* Mo(110) with an adatom, added Mo atom (originally bonded to 4 Mo) carrying 6 CO, 1.75 nm² cell: r2SCAN+rVV10 (remark: a state may be metastable) length of the Mo atom's shortest bond to the surface 2.83 Å, number of the Mo atom's remaining bonds to the surface 3